Calculated properties

crystal, symmetry, case, method, remark, result
orthorhombic nickel monosilicide, "Pnma, #62", ruthenium incorporated on the silicon sublattice, r²SCAN, not checked against measurements, solution energy of Ru relative to bulk Ru and bulk Si 2.48 eV
an isolated pair of neutral Tl atoms, -, "lowest electronic state found, head-on collision, by centre-of-mass energy", scalar-relativistic Hartree-Fock, "not checked against measurements; lacks spin-orbit coupling, which matters here", minimum interatomic separation R_min in a collision at 1 eV 2.390 angstrom; minimum interatomic separation R_min in a collision at 3 eV 2.176 angstrom; minimum interatomic separation R_min in a collision at 10 eV 1.899 angstrom; minimum interatomic separation R_min in a collision at 30 eV 1.632 angstrom; minimum interatomic separation R_min in a collision at 100 eV 1.344 angstrom
amorphous SiO2 with 4.1 OH per 100 Å² of surface, -, "H2 adsorbed on a full inhibitor layer of (diethylamino)trimethylsilane (bound by SiMe3(NEt2) + H* → SiC3H9* + C4H11N; 2.8 per nm²), lateral cell area 1.45 nm², under 10 Pa of gas", transition-state theory on optB88-vdW//r2SCAN+rVV10, r2SCAN+rVV10 missed its lab check on layers' densities and losses; one patch of a glass that a learned potential made; the slab has a lower form, "log₁₀ of the equilibrium fractional surface coverage of the undissociated molecule at 250 °C, reactions excluded -6.3"
gas-phase DEA channel WCl5(AsH3) + e⁻ → WCl5⁻ + AsH3, -, -, B2GP-PLYP-D3(BJ)//ωB97X-D3(BJ), not checked against measurements, thermochemical onset at 0 K -2.57 eV
"AlN (wurtzite), Ca content 16.7% and Zr content 16.7% of cation sites", -, "(0001) growth plane, -3% biaxial strain, disorder represented by a single quasi-random Al32Ca8Zr8N48 supercell", r²SCAN, not checked against measurements, unit-cell dimension a 3.210 angstrom; c-axis length 5.312 angstrom
"initially bare anatase TiO2(101), after adsorbing 0.9 HCl per nm²", -, 1.16 nm² cell, r2SCAN+rVV10, -, "mean QTAIM (Bader) atomic charge in the starting surface, surface Ti subsequently bonded to 1 added Cl 2.29 e; post-modification mean Bader charge of surface Ti bound to 1 added Cl 2.31 e; ⟨d(Ti–O)⟩ of the intact back bonds before modification for surface Ti bonded to 1 of the added Cl atoms 1.912 angstrom; dbb(Ti–O), mean over intact back bonds, after modification, surface Ti bonded to 1 added Cl 1.987 angstrom"
gas-phase reaction Al(dmap)I2 → Al(CH3N(CH2)CH3)I2 + CH3CHO, -, dmap: 1-dimethylamino-2-propoxide, ωB97M(2)//PBE0-D3(BJ), the same calculation in ωB97M-V missed its lab check on main-group barriers; the saddle lies below the separated products, ΔH‡_298 (single step) 266.6 kJ/mol
aqueous species FeCl4²⁻, -, "tetrahedral, quintet", ωB97M-V/SMD//B3LYP-D4 with no outer waters, -, smallest Wiberg bond order among the Fe–Cl bonds 0.31; WBI_max(Fe–Cl) 0.32
amorphous Al2O3 with 7.2 OH per 100 Å² of surface, -, "reaction O-H* + MoCl5 → O-MoCl4* + HCl at a full inhibitor layer of CF3COOH (bound by CF3COOH + OH* → C2O2F3* + H2O; 3.6 per nm²), A = 1.11 nm² per cell", optB88-vdW//r2SCAN+rVV10, not checked against measurements; one patch of a glass that a learned potential made; the slab has a lower form, "ETS relative to the separated reactants 1.16 eV; surface reaction barrier starting from the adsorbed state 2.12 eV; shift of the transition-state energy by the inhibitor, inhibited less uninhibited surface, each at its best site 2.39 eV; reaction energy from the separated reactants to the adsorbed products 0.19 eV; ΔE_rxn (separated reactants → separated products) 0.36 eV"
oxidative addition reaction RhCl(CO)2 + Si2H6 → Rh(SiH3)2Cl(CO)2 in the gas phase, -, -, ωB97X-D3(BJ), -, "reaction entropy ΔSr (298 K, 1 bar) -173.4 J/(mol K); ZPE correction to ΔH_rxn 7.7 kJ/mol"
isolated neutral Al–Hf diatomic system, -, "lowest electronic state found, unrestricted calculation", scalar-relativistic LDA, unlike r2SCAN's, net number of unpaired spins at a separation of 0.6 Å 1; net number of unpaired spins at a separation of 1.1 Å 1; net number of unpaired spins at a separation of 2.2 Å 1
the gas-phase dissociative electron attachment e⁻ + c-Si6H12 → H11Si6⁻ (SMILES [SiH]1[SiH2][SiH2][SiH2][SiH2][SiH2]1) + H, -, parent molecule: cyclohexasilane, B2GP-PLYP-D3(BJ)//ωB97X-D3(BJ), not checked against measurements, thermochemical onset at 0 K 1.22 eV
clean Mo(110) surface, -, "reaction Mo(CO)6 → Mo(CO)5* + CO* at a full inhibitor layer of methanethiol (bound by MeSH → CH3S* + ½ H2; 7.8 per nm²), A = 1.54 nm² per cell", optB88-vdW//r2SCAN+rVV10, "not checked against measurements; from a constrained structure, not a true saddle", "ETS relative to the separated reactants 0.64 eV; surface reaction barrier starting from the adsorbed state 1.18 eV; shift of the transition-state energy by the inhibitor, inhibited less uninhibited surface, each at its best site 4.95 eV"
gas-phase reaction [La(NEt2)3]2 → 2 La(NEt2)3, -, -, a collision-limit estimate on ωB97M-V//PBE0-D3(BJ), not checked against measurements, "maximum possible log10 k∞ at 200 °C, k∞ in s⁻¹ -2.5; maximum possible log10 k∞ at 300 °C, k∞ in s⁻¹ 1.6; maximum possible log10 k∞ at 400 °C, k∞ in s⁻¹ 4.5"
"Mg-alloyed Ta(110), with a top-layer Mg fraction of 0.25", -, -, r2SCAN+rVV10, the added element's arrangement is assumed, εd − EF of surface-layer Ta 1.16 eV
gas-phase reaction InH2(OiPr) → InH2 + OiPr, -, -, PBE0-D3(BJ), not checked against measurements, "bond dissociation enthalpy, ΔH_298 315.5 kJ/mol; ΔrS(298 K, 1 bar) 161 J/(mol K)"
Cl_O in amorphous In-Ga-Zn-O (In:Ga:Zn = 10:1:1), -, "O site with d(O–Ga) = 1.84 Å and d(O–In) = 2.04, 2.14 Å in the defect-free cell, εF at CBM, μ = ½E(Cl2) and ½E(O2)", HSE06 (relaxed in HSE06), "a learned potential made the glass; not checked against measurements; one site in one model; the ion has left its site, so it's more like an interstitial near a neutral vacancy; includes a lasting rearrangement of the glass", energy of formation for charge state -1 2.54 eV
reaction HMe-amd* → Me-amd* + H* on Al/Ni-terminated NiAl(110), -, "HMe-amd: N,N'-dimethylacetamidine, Me-amd: N,N'-dimethylacetamidinate", rev-vdW-DF2, -, "length of the breaking N-H bond in the transition state 1.37 angstrom; magnitude of the imaginary vibrational wavenumber at the saddle point, slab kept rigid 950 1/cm; Bader charge on the adsorbate in the transition state (net) -0.61 e; E_ZPE(TS) − E_ZPE(IS) -0.19 eV"
3C-silicon carbide, "F-43m, #216", "tellurium incorporated on the carbon sublattice, defect charge +1, spin moment 1 μB, phonon-electron scattering not included", HSE06 (partly with r2SCAN force constants) + T-matrix and Boltzmann transport, the same calculation in r2SCAN missed its lab check on dopants that give free carriers; the defect's scattering is probably a little low; leaves out scattering by the defect's spin or reorientation; may not be converged in the phonon mesh, "lattice thermal conductivity at 300 K for a defect concentration of 1 × 10¹⁷ cm⁻³ 535 W/(m·K); κph (T = 300 K, n_def = 1 × 10¹⁸ cm⁻³) 499 W/(m·K); κL at 300 K with 1 × 10¹⁹ defects/cm³ 385 W/(m·K); lattice thermal conductivity at 300 K for a defect concentration of 1 × 10²⁰ cm⁻³ 182 W/(m·K)"
reaction Ru(Me-amd)2* → Ru(CH3NC(CH2)NCH3)(Me-amd)* + H* on Ru(10-11), -, "Me-amd: N,N'-dimethylacetamidinate", r2SCAN+rVV10//rev-vdW-DF2, this method puts whole depositions too far uphill, "surface reaction energy ΔE, each adsorbate in its own cell -0.56 eV"
OH on the fully Si–CH3 terminated Si(111) surface, -, "not dissociated, surface concentration 0.87E14 cm-2", RPBE-D3//r2SCAN+rVV10, not checked against measurements; a bond of the surface opens, binding energy to the surface (negative if bound) -1.19 eV
"fluorinated bixbyite In2O3(111), with 3.4 F per nm²", -, "ligand transfer F* + SiCl4 → Cl* + SiFCl3, which hands Cl to a top In atom (originally bonded to 3 O and 3 F), 1.78 nm² cell", transition-state theory on r2SCAN+rVV10, this method missed its lab check on barriers, "log10(rate/s⁻¹) per free site, from the gas at 1 Torr and 150 °C -3.2; log10(rate/s⁻¹) per free site, from the gas at 1 Torr and 250 °C -2.4; log10(rate/s⁻¹) per free site, from the gas at 1 Torr and 350 °C -1.9; log10(k/s⁻¹) from the adsorbed state at 150 °C 2.4; log10(k/s⁻¹) from the adsorbed state at 250 °C 4.2; log10(k/s⁻¹) from the adsorbed state at 350 °C 5.3"
clean W(110) surface, -, "reaction [C6H13S]* + HfCl4 → Cl* + [C6H13S]HfCl3 at a full inhibitor layer of hexanethiol (bound by HexSH → C6H13S* + ½ H2; 6.1 per nm²), less one molecule per cell,, lateral cell area 1.48 nm², under 10 Pa of gas", transition-state theory on optB88-vdW//r2SCAN+rVV10, "not checked against measurements; from a constrained structure, not a true saddle; the reference layer relaxed to a lower form; the top may be a constrained point on the way into the layer; with estimated vibrations", "base-10 logarithm of the per-site net rate in s⁻¹ at 150 °C, assuming no competing reactions -22.5; base-10 logarithm of the per-site net rate in s⁻¹ at 250 °C, assuming no competing reactions -18.1; base-10 logarithm of the per-site net rate in s⁻¹ at 350 °C, assuming no competing reactions -15.2"
I-loss channel forming TeH⁻ in DEA to gaseous TeHI, -, -, PBE0-D3(BJ)//ωB97X-D3(BJ), not checked against measurements, thermochemical onset at 0 K -0.34 eV
gaseous SiHEt⁺, -, "doublet, cation of: ethylhydridosilicon", ωB97X-D3(BJ), -, Hirshfeld partial charge on silicon 0.64 e; Hirshfeld charge q of the H atom bonded only to the central Si 0.02 e; sum of Hirshfeld atomic charges over the CH2CH3 ligand 0.34 e; Hirshfeld spin density on Si 0.75; Hirshfeld spin population on the terminal H atom bonded to the central Si 0.09; Hirshfeld spin population on the ethyl ligand 0.16
amorphous indium zinc oxide with an atomic In:Zn ratio of 1:3, -, "Zn atom (bonded to 4 O; 3.77 Å from the defect) at an O vacancy (charge 0; the missing O was bonded to 2 In and 1 Zn; nearest metals Zn at 1.6 Å, In at 1.9 Å, In at 2.3 Å, Zn at 2.7 Å and Zn at 3.1 Å)", r²SCAN, not checked against measurements; a learned potential made the glass; it may ionize in a larger cell; with the core hole its sign may differ, "initial-state zinc 1s core-electron binding energy minus its mean value in the film without defects -0.15 eV; Zn 1s binding energy shift without final-state effects, relative to the same atom in the absence of the defect 0.10 eV"
InAs, F-43m, "Be on In's site at the antiphase boundary on (110), after sliding sideways from the ideal structure, charge -1", HSE06 on r2SCAN geometries, not checked against measurements; the reference site may not be converged, "segregation energy at the site closest to the fault plane (negative = bound) 0.111 eV; E_seg at the most stable site near the fault, negative for binding 0.042 eV"
interstitial O in amorphous In-Ga-Zn oxide (In:Ga:Zn = 4:2:3), -, "at a site where it rests at charge 0 as a peroxide ion, with O bonded to In at 2.11 Å, In at 2.29 Å, and O bonded to In at 2.17 Å, In at 2.21 Å", HSE06 (relaxed in HSE06), "a learned potential made the glass; not checked against measurements, and a related check on crystals missed; one site in one model", effective correlation energy U_eff -0.54 eV
orthorhombic Ru2Si, "Pnma, #62", "off-stoichiometric, +0.2 at.% Ru", RPBE + dilute-defect thermodynamics, the same calculation in r2SCAN missed its lab check on diffusion in compounds; a lower path may exist, "Q_eff ∥ a (300 °C, Ru antisite-vacancy pair, formation + migration) 4.78 eV; Q_eff ∥ a (300 °C, Si antisite-vacancy pair, formation + migration) 4.86 eV; effective activation energy for divacancy-mediated diffusion along the a axis at 300 °C (formation + migration) 4.82 eV; effective activation energy for Ru interstitial-mediated diffusion along the a axis at 300 °C (formation + migration) 4.15 eV; effective activation energy for Si interstitial-mediated diffusion along the a axis at 300 °C (formation + migration) 4.41 eV"
"Ge-H bond breaking on germanium with H2O as the attacking species (GeH(GeH3)(OH)-H cluster, aq.)", -, "neat H₂O, direct path not via an adduct, 3 added explicit H₂O", ωB97M-V/C-PCM//B3LYP-D4, this method missed its lab check; the change with temperature is unreliable; ωB97M-V's barriers for Ge and SiGe are far above those from measured etch rates, base-10 logarithm of the per-bond Eyring rate (s⁻¹) in neat water at 80 °C -14.2; base-10 logarithm of the per-bond Eyring rate (s⁻¹) in neat water at 160 °C -10.8
CHCHCHCH* on Si-terminated t-MoSi2(112), -, -, optB88-vdW//rev-vdW-DF2, the same calculation in rev-vdW-DF2 missed its lab check, formation energy referenced to gas-phase CH4 and H2 4.11 eV
bare TiN(100) surface, -, "ethanol adsorbed, A = 1.16 nm² per cell", r2SCAN+rVV10, -, "difference in cell dipole moment, after minus before adsorption (positive if its positive end points outward) 0.25 e Å; adsorption-induced change in work function, ΔW -0.40 eV; ΔZPE for adsorption 0.04 eV; entropy change upon adsorption within the harmonic approximation, T = 250 °C, p = 1 bar -160 J/(mol K)"